## the aqueous cleavage of the In-As bond of In(OH)2(H2O)-AsH2 (a cluster model of InAs) by HF, 4 further explicit waters, etchant at 1 mol/L, an alternative to the lowest path found, a path on which the metal first binds the new group
LC-ωPBE-D3(BJ)/SMD//B3LYP-D4 results
remark: this method missed its lab check; the metal has fewer neighbors than in many solids, so may react far more easily than its film; the metal may hold too few waters; ωB97M-V's barriers on metals are below measured ones
overall free-energy barrier ΔG‡ (25 °C, largest climb from the reactants or any earlier minimum): 85.4 kJ/mol

## aqueous cleavage of the Si-N bond of Si(OSi(OH)3)(OH)2-NHSiH3 (a cluster model of nitride with silica on it) by HO2⁻ (keeping its O-O bond), extra explicit waters: 3, etchant: 1 M, mechanism: associative
LC-ωPBE-D3(BJ)/SMD//B3LYP-D4 results
remark: this method missed its lab check; ωB97M-V's Si-N barriers are far below those from measured etch rates
overall free-energy barrier ΔG‡ (25 °C, largest climb from the reactants or any earlier minimum): 41.2 kJ/mol
log₁₀(k$_{TST}$/s⁻¹) per bond (25 °C, [etchant] = 1 M): 5.6

## Si-H bond cleavage in SiH(GeH$_{3}$)$_{2}$-H, a SiGe cluster model, by aqueous acid hydrolysis with H$_{3}$O⁺, 3 additional explicit water molecules, 1 M etchant, direct pathway without adduct formation
PBE0-D3(BJ)/SMD//B3LYP-D4 results
remark: this method missed its lab check; probably too high, as the hydronium must stay beside the bond
overall free-energy barrier ΔG‡ (25 °C, largest climb from the reactants or any earlier minimum): 129.0 kJ/mol
log₁₀(k$_{TST}$/s⁻¹) per bond (25 °C, [etchant] = 1 M): -9.8

## cleavage of the Si–Si bond in the Si cluster model Si(OH)$_{3}$-SiH(SiH$_{3}$)$_{2}$ by aqueous OH⁻, extra explicit waters: 3, etchant: 1 M, mechanism: associative
ωB97M-V/SMD//B3LYP-D4 results
remark: this method missed its lab check
overall free-energy barrier ΔG‡ (25 °C, largest climb from the reactants or any earlier minimum): 51.0 kJ/mol
log₁₀(k$_{TST}$/s⁻¹) per bond (25 °C, [etchant] = 1 M): 3.9
common logarithm of the per-bond second-order rate constant k$_{2}$ in L mol⁻¹ s⁻¹ (Eyring theory, 25 °C, infinite dilution): 6.8

## hydrolysis of the Si–Ge bond in the SiGe cluster model SiH$_{2}$(GeH$_{3}$)-GeH$_{3}$ by H2O in aqueous solution, no-adduct direct mechanism, +1 explicit H2O, neat water
ωB97M-V/C-PCM//B3LYP-D4 results
remark: this method missed its lab check; ωB97M-V's barriers for Ge and SiGe are far above those from measured etch rates
overall free-energy barrier ΔG‡ (25 °C, largest climb from the reactants or any earlier minimum): 143.4 kJ/mol
log10 k (Eyring, per bond, k in s⁻¹, 25 °C, pure water): -12.3

## aqueous cleavage of the B-O bond of B(OH)F-OSi(OH)3 (a cluster model of borosilicate glass) by HO2⁻ (keeping its O-O bond), microsolvated by 3 extra waters, 1 mol/L etchant, associative route, not the most favorable path found
ωB97M-V/SMD//B3LYP-D4 results
remark: this method missed its lab check
overall free-energy barrier ΔG‡ (25 °C, largest climb from the reactants or any earlier minimum): 83.1 kJ/mol

## H$_{2}$O$_{2}$-induced Ge–Si bond oxidation with F⁻ participation in aqueous medium for a cluster mimicking SiGe (Ge(SiH$_{3}$)$_{3}$-SiH$_{3}$), extra explicit H2O: 3, etchant: 1 M and preassociated, oxidation: multistep
r2SCAN-D4/SMD//B3LYP-D4 results
remark: this method missed its lab check; ωB97M-V's barriers for Ge and SiGe are far above those from measured etch rates
overall free-energy barrier ΔG‡ (25 °C, largest climb from the reactants or any earlier minimum): 58.0 kJ/mol
base-10 logarithm of the per-bond Eyring rate in s⁻¹ at 25 °C and a pre-associated etchant concentration of 1 mol L⁻¹: 2.6

## Ge-O bond cleavage of the Ge silicate cluster model GeF$_{3}$-OSi(OH)$_{3}$ by acid hydrolysis with H$_{3}$O⁺ in water, extra explicit waters: 3, etchant: 1 M, mechanism: associative
LC-ωPBE-D3(BJ)/SMD//B3LYP-D4 results
remark: this method missed its lab check
overall free-energy barrier ΔG‡ (25 °C, largest climb from the reactants or any earlier minimum): 38.0 kJ/mol
log₁₀(k$_{TST}$/s⁻¹) per bond (25 °C, [etchant] = 1 M): 6.1

## the aqueous oxidation of the Ge-Ge bond of Ge(GeH3)3-GeH3 (a cluster model of germanium) by ClO⁻, 3 further explicit waters, etchant at 1 mol/L, one-step oxidation
r2SCAN-D4/SMD//B3LYP-D4 results
remark: this method missed its lab check; only the oxidant's O transfer was searched, and its Cl transfer may be much faster; ωB97M-V's barriers for Ge and SiGe are far above those from measured etch rates
overall free-energy barrier ΔG‡ (25 °C, largest climb from the reactants or any earlier minimum): 76.8 kJ/mol
log₁₀(k$_{TST}$/s⁻¹) per bond (25 °C, [etchant] = 1 M): -0.7

## Ge-O bond breaking by HF$_{2}$⁻(aq) in GeO modeled as a Ge(OH)-OGeOH cluster, extra explicit waters: 3, etchant: 1 M, mechanism: associative
ωB97M-V/C-PCM//B3LYP-D4 results
remark: this method missed its lab check
Gibbs energy of activation at 25 °C taken as the largest increase from the reactants or any preceding minimum on or off the reaction path: 60.2 kJ/mol
log₁₀(k$_{TST}$/s⁻¹) per bond (25 °C, [etchant] = 1 M): 2.2

## cleavage of the Si-N bond in Si(NHSiH$_{3}$)$_{2}$(OH)-NHSiH$_{3}$ (Si3N4 cluster model) by aqueous F⁻ in the presence of NH$_{4}$⁺, 3 additional explicit water molecules, 1 M preassociated etchant, alternative associative pathway, not the lowest path found
PBE0-D3(BJ)/SMD//B3LYP-D4 results
remark: this method missed its lab check; ωB97M-V's Si-N barriers are far below those from measured etch rates
overall free-energy barrier ΔG‡ (25 °C, largest climb from the reactants or any earlier minimum): 49.0 kJ/mol

## Si–C bond cleavage in the SiC or SiCO cluster model SiF$_{3}$-CH$_{2}$CH$_{2}$SiH$_{3}$ by HF in aqueous solution, extra explicit waters: 3, etchant: 1 M, mechanism: associative
ωB97M-V/C-PCM//B3LYP-D4 results
remark: this method missed its lab check
overall free-energy barrier ΔG‡ (25 °C, largest climb from the reactants or any earlier minimum): 145.1 kJ/mol
log₁₀(k$_{TST}$/s⁻¹) per bond (25 °C, [etchant] = 1 M): -12.6

## aqueous cleavage of the Si-O bond of Si(CH3)2-O in the ring Si(CH3)2O(SiH2O)2 (a cluster model of a low-k organosilicate) by HF with H3O⁺, direct mechanism with no adduct intermediate, 3 additional explicit waters, preformed etchant complex at 1 mol/L
r2SCAN-D4/SMD//B3LYP-D4 results
remark: this method missed its lab check
overall free-energy barrier ΔG‡ (25 °C, largest climb from the reactants or any earlier minimum): 83.5 kJ/mol
base-10 logarithm of the per-bond Eyring rate in s⁻¹ at 25 °C and a pre-associated etchant concentration of 1 mol L⁻¹: -1.8

## oxidative attack of aqueous HO$_{2}$⁻ on the Ge–Si bond of the Ge(SiH$_{3}$)(OH)F–SiH$_{3}$ cluster model of SiGe, 3 additional explicit water molecules, 1 M etchant, stepwise oxidation, alternative to the lowest pathway found
r2SCAN-D4/SMD//B3LYP-D4 results
remark: this method missed its lab check; rough, as a constrained structure stands in for a saddle; ωB97M-V's barriers for Ge and SiGe are far above those from measured etch rates
overall free-energy barrier ΔG‡ (25 °C, largest climb from the reactants or any earlier minimum): 35.7 kJ/mol

## Ge(OH)$_{3}$-GeH$_{3}$ as a germanium cluster model, Ge-Ge bond oxidized by H$_{2}$O$_{2}$(aq) with HCl(aq), extra explicit H2O: 3, etchant: 1 M and preassociated, oxidation: multistep
LC-ωPBE-D3(BJ)/SMD//B3LYP-D4 results
remark: this method missed its lab check; a lower path may exist; ωB97M-V's barriers for Ge and SiGe are far above those from measured etch rates
overall free-energy barrier ΔG‡ (25 °C, largest climb from the reactants or any earlier minimum): 156.7 kJ/mol
base-10 logarithm of the per-bond Eyring rate in s⁻¹ at 25 °C and a pre-associated etchant concentration of 1 mol L⁻¹: -14.7

## OH⁻-mediated aqueous cleavage of the Si-O bond, deposited-SiO$_{2}$ cluster model Si(OH)$_{3}$-OC$_{2}$H$_{5}$, extra explicit waters: 3, etchant: 1 M, mechanism: associative
DLPNO-CCSD(T)/CBS//B3LYP-D4 plus ωB97M-V/SMD solvation results
remark: this method missed its lab check
overall free-energy barrier ΔG‡ (25 °C, largest climb from the reactants or any earlier minimum): 51.5 kJ/mol
log₁₀(k$_{TST}$/s⁻¹) per bond (25 °C, [etchant] = 1 M): 3.8

## aqueous Cd–Te oxidation reaction between Br$_{2}$ and the Cd(OH)(H$_{2}$O)$_{2}$–TeH molecular cluster model of CdTe, 3 additional explicit water molecules, 1 M etchant, stepwise oxidation, alternative to the lowest pathway found
PBE0-D3(BJ)/SMD//B3LYP-D4 results
remark: this method missed its lab check; rough, as a constrained structure stands in for a saddle; the vibrations don't confirm a saddle; the metal has fewer neighbors than in many solids, so may react far more easily than its film; the metal may hold too few waters; ωB97M-V's barriers on metals are below measured ones
overall free-energy barrier ΔG‡ (25 °C, largest climb from the reactants or any earlier minimum): 15.7 kJ/mol

## the aqueous cleavage of the Si-Si bond of SiH(SiH3)2-SiH3 (a cluster model of silicon) by HF, 6 further explicit waters, etchant at 1 mol/L, direct path with no adduct
ωB97M-V/SMD//B3LYP-D4 results
remark: this method missed its lab check
overall free-energy barrier ΔG‡ (25 °C, largest climb from the reactants or any earlier minimum): 117.0 kJ/mol
log₁₀(k$_{TST}$/s⁻¹) per bond (25 °C, [etchant] = 1 M): -7.7
common logarithm of the per-bond second-order rate constant k$_{2}$ in L mol⁻¹ s⁻¹ (Eyring theory, 25 °C, infinite dilution): -7.7

## HO$_{2}$⁻-mediated cleavage of the Si-N bond of the silicon nitride cluster model Si(NH$_{2}$)F$_{2}$-NHSiH$_{3}$ in water, the O-O bond of HO$_{2}$⁻ staying intact, microsolvated by 3 extra waters, 1 mol/L etchant, associative route, not the most favorable path found
r2SCAN-D4/SMD//B3LYP-D4 results
remark: this method missed its lab check; ωB97M-V's Si-N barriers are far below those from measured etch rates
overall free-energy barrier ΔG‡ (25 °C, largest climb from the reactants or any earlier minimum): 40.6 kJ/mol

## reaction of NH$_{2}$OH, via its O atom, with the SiO$_{2}$ cluster model SiF$_{3}$-OSiH$_{3}$ that breaks the Si–O bond in aqueous solution, extra explicit waters: 3, etchant: 1 M, mechanism: associative
r2SCAN-D4/SMD//B3LYP-D4 results
remark: this method missed its lab check
overall free-energy barrier ΔG‡ (25 °C, largest climb from the reactants or any earlier minimum): 35.8 kJ/mol
log₁₀(k$_{TST}$/s⁻¹) per bond (25 °C, [etchant] = 1 M): 6.5

## H$_{3}$PO$_{4}$-driven Si-O bond-breaking step of Si(CH$_{3}$)$_{2}$-O within the low-k organosilicate model ring Si(CH$_{3}$)$_{2}$O(SiH$_{2}$O), in water, microsolvated by 3 extra waters, 1 mol/L etchant, associative route, not the most favorable path found
LC-ωPBE-D3(BJ)/SMD//B3LYP-D4 results
remark: this method missed its lab check
overall free-energy barrier ΔG‡ (25 °C, largest climb from the reactants or any earlier minimum): 57.8 kJ/mol

## Si–H oxidation in SiH(SiH$_{3}$)F–H (Si cluster model) by CH3CO3H(aq), 1 M etchant, +3 explicit H2O, multi-step oxidation
ωB97M-V/SMD//B3LYP-D4 results
remark: this method missed its lab check
overall free-energy barrier ΔG‡ (25 °C, largest climb from the reactants or any earlier minimum): 85.8 kJ/mol
log₁₀(k$_{TST}$/s⁻¹) per bond (25 °C, [etchant] = 1 M): -2.2
common logarithm of the per-bond second-order rate constant k$_{2}$ in L mol⁻¹ s⁻¹ (Eyring theory, 25 °C, infinite dilution): -2.2

## In-O bond-breaking reaction in aqueous etching of In silicate by the F⁻ ion (cluster model In(OH)$_{2}$(H$_{2}$O)-OSi(OH)$_{3}$), explicit solvation by 3 further H2O, 1 mol dm⁻³ etchant, mechanism in which the metal first coordinates the new ligand
LC-ωPBE-D3(BJ)/SMD//B3LYP-D4 results
remark: this method missed its lab check; the metal has fewer neighbors than in many solids, so may react far more easily than its film; the metal may hold too few waters; ωB97M-V's barriers on metals are below measured ones; forms with a further bridge, which can be much lower, were left out
overall free-energy barrier ΔG‡ (25 °C, largest climb from the reactants or any earlier minimum): 27.1 kJ/mol
log₁₀(k$_{TST}$/s⁻¹) per bond (25 °C, [etchant] = 1 M): 8.0

## H$_{3}$PO$_{4}$-assisted aqueous hydrolysis of the B-N bond in the boron nitride cluster model B(NH$_{2}$)$_{2}$-NHB(NH$_{2}$)$_{2}$, microsolvated by 3 extra waters, 1 mol/L etchant, associative route, not the most favorable path found
r2SCAN-D4/SMD//B3LYP-D4 results
remark: this method missed its lab check
overall free-energy barrier ΔG‡ (25 °C, largest climb from the reactants or any earlier minimum): 58.6 kJ/mol